1. magnesium nickel arsenide (Mg2Ni3As) [R-3m], Mn_{Ni} center, 1 of 12 replaced: r2SCAN+rVV10 electronic density of states near the Fermi level (within about 0.4 eV) 0.463 states/eV per atom, DOS spin polarization near E_F 0.82 %, net spin magnetic moment per cell 3.059 Bohr magnetons, largest atomic spin magnetic moment 3.334 Bohr magnetons
2. Sr-Ni-Zn compound SrNi2Zn3 [P6/mmm], Ag_{Ni} center, 1 of 12 replaced: r2SCAN electronic density of states near the Fermi level (within about 0.4 eV) 0.486 states/eV per atom
3. Ba2Pt4InSn [P-3m1]: r2SCAN+SOC electronic density of states near the Fermi level (within about 0.4 eV) 0.439 states/eV per atom
4. tantalum silicide (TaSi2) [P3_112], Na_{Si} center, 1 of 18 replaced: HSE06 electronic density of states near the Fermi level (within about 0.4 eV) 0.232 states/eV per atom
5. lanthanum bismuth arsenide (La4BiAs2) [P2_1/m]: HISS electronic density of states near the Fermi level (within about 0.4 eV) 0.597 states/eV per atom
6. quadruple perovskite YFe4Cu3O12 [Im-3]: r2SCAN (remark: doubtful) electronic density of states near the Fermi level (within about 0.4 eV) 0.223 states/eV per atom, DOS spin polarization near E_F 33.14 %, largest atomic spin magnetic moment 3.463 Bohr magnetons
7. lanthanum rhodium germanide (La2Rh3Ge) [P6_3/mmc], Sb_{Ge} center, 1 of 6 replaced: PBEsol electronic density of states near the Fermi level (within about 0.4 eV) 0.667 states/eV per atom
8. tantalum tungsten selenide (TaWSe4) [P-6m2], neutral Se_{W} center, supercell size: 24 atoms: r2SCAN electronic density of states near the Fermi level (within about 0.4 eV) 0.470 states/eV per atom
9. InSb-IV [Cmcm], Zr_{In} center (site 2 of 2), 1 of 12 replaced: r2SCAN electronic density of states near the Fermi level (within about 0.4 eV) 0.372 states/eV per atom
10. potassium hafnium niobium oxide (K2HfNbO6) [Fm-3m], Ba_{K} center, 1 of 8 replaced: r2SCAN+SOC electronic density of states near the Fermi level (within about 0.4 eV) 0.430 states/eV per atom
11. tantalum sulfide (Ta3S2) [I4/mmm], neutral C_{i} center, supercell size: 25 atoms: LDA electronic density of states near the Fermi level (within about 0.4 eV) 0.472 states/eV per atom
12. Ti2TaSn [P42/mmc], neutral Ta vacancy, 32-atom cell: r2SCAN+SOC electronic density of states near the Fermi level (within about 0.4 eV) 1.242 states/eV per atom
13. Ta-W compound TaW2 [P6_3/mmc]: HSE06 electronic density of states near the Fermi level (within about 0.4 eV) 0.547 states/eV per atom
14. lanthanum ruthenium germanide (LaRuGe3) [I4mm], neutral V_{Ge} center (6-fold site), supercell size: 25 atoms: r2SCAN electronic density of states near the Fermi level (within about 0.4 eV) 0.454 states/eV per atom
15. zirconium nickel phosphide (ZrNi4P2) [P4_2/mnm]: BEEF-vdW electronic density of states near the Fermi level (within about 0.4 eV) 0.711 states/eV per atom
16. V-Ru-Ni compound VRu2Ni [P4/mmm]: vdW-DF2 electronic density of states near the Fermi level (within about 0.4 eV) 0.853 states/eV per atom
17. Sc-Zr-Pd-Ga compound ScZrPd4Ga2 [P-6m2], Au_{Pd} center (next to 3 Ga, 4 Pd, 3 Sc and 1 Zr), 1 of 16 replaced: r2SCAN electronic density of states near the Fermi level (within about 0.4 eV) 0.522 states/eV per atom
18. tungsten aluminum oxide (WAlO4) [Cmmm], Zr_{W} center, 1 of 4 replaced: WC (remark: doubtful: the cells may differ in a second way, such as a distortion that only some of them made, so their differences needn't come from the stated change) electronic density of states near the Fermi level (within about 0.4 eV) 0.017 states/eV per atom
19. iridium boride (IrB3) [P6_3/mmc], neutral V_{B} center (6-fold site), supercell size: 32 atoms: optB88-vdW electronic density of states near the Fermi level (within about 0.4 eV) 0.375 states/eV per atom
20. zirconium gallium selenide (Zr2GaSe4) [P2/m]: MS1 electronic density of states near the Fermi level (within about 0.4 eV) 0.326 states/eV per atom
21. CeCr4Mn3O12 [Im-3]: MS0 (remark: not the ground state; doubtful: the average over energy may be far from the value at the Fermi level itself, and can even change the other way) electronic density of states near the Fermi level (within about 0.4 eV) 0.313 states/eV per atom
22. Ti-Ta-Nb-Mo compound TiTa2NbMo4 [R-3m], neutral Ti_{Ta} center, supercell size: 32 atoms: r2SCAN+SOC electronic density of states near the Fermi level (within about 0.4 eV) 1.020 states/eV per atom
23. Zr-Pt-Ga compound ZrPtGa [P6_3/mmc], neutral V_{Ga} center, supercell size: 36 atoms: HISS electronic density of states near the Fermi level (within about 0.4 eV) 0.520 states/eV per atom
24. hafnium zirconium titanium nitride (HfZr4TiN6) [P3m1]: BEEF-vdW electronic density of states near the Fermi level (within about 0.4 eV) 0.351 states/eV per atom